crystal; symmetry; case; theory; remark; result
Sn₃RhLa; No. 107; (1 0 0) face, slab thickness = 7.1 Å; HISS+SOC; doubtful: it includes the strain energy of another functional's geometry; surface energy 0.9 J/m²
Hf₂MgS₄; No. 12; (0 0 1) face, slab thickness = 5.5 Å; r2SCAN+rVV10; -; density of states within about 0.2 eV of the Fermi level 0.643 states/eV per atom